Calculated properties

[r²SCAN] CeCoGa in C2/m: interband ε2 (3 eV) = 17, interband ε2 (5 eV) = 9.8
[r²SCAN] SrCu6Si4 in P-6m2, hexagonal: states at the Fermi level = 0.32 per eV per atom
[r²SCAN] Na2SrBe2F8 in R-3m, rhombohedral: mean Bader charge (Na) = 0.92 e, mean Bader charge (Sr) = 1.74 e, mean Bader charge (Be) = 1.78 e, mean Bader charge (F) = -0.89 e
[r2SCAN+U] MgMnO2 in R-3m, rhombohedral: electron density of states mass = 0.34 m_e, effective density of conduction states at 300 K = 5.1e+18 per cm³, distance to the next conduction band of its spin = 1.37 eV, hole mass = 2.4 m_e, hole density of states mass = 4.3 m_e, effective density of valence states at 300 K = 2.2e+20 per cm³
[r2SCAN+rVV10] Ba2MgRh in R3m, rhombohedral: log moment slope with log volume = -1.83, hydrostatic bulk modulus = 14.2 GPa
[r²SCAN] Sr2CuF8 in P-1, triclinic: mean Bader charge (Sr) = 1.74 e, mean Bader charge (Cu) = 1.60 e, mean Bader charge (F) = -0.64 e
[r²SCAN] La2Ni2GeP in P-6m2, hexagonal: mean interband ε2 from 800 to 2500 nm = 29
[r2SCAN shifted to the HSE06 gap] Zn2HfF8 in C2/m, monoclinic: refractive index at 589 nm (nearly perpendicular to the ab plane) = 1.51, refractive index at 589 nm (along b) = 1.53, refractive index at 589 nm (at 4° from a) = 1.53
[r²SCAN] Co21Sn2B6 in Fm-3m, cubic, Sn-119 Moessbauer spectrometry: isomer shift against CaSnO3 or SnO2 (Sn) = 1.22 mm/s, quadrupole splitting (Sn) = 0.00 mm/s
[r²SCAN] V4MoSn in P4/mmm, tetragonal: unscreened plasma energy of free electrons = 2.55 eV, least unscreened plasma energy over polarisations = 1.46 eV, lowest plasmon = 20.15 eV, sunlight absorbed by an opaque piece = 40 %, daylight through a 10 nm film = 15 %, width of hyperbolic range = 0.00 eV
[r²SCAN] CaYB12 in P4/mmm: mean Bader basin volume (Ca) = 13.0 Å³, mean Bader basin volume (Y) = 15.2 Å³, mean Bader basin volume (B) = 9.2 Å³
[r²SCAN] SrZn3Ge2 in C2/m: states at the Fermi level = 0.18 per eV per atom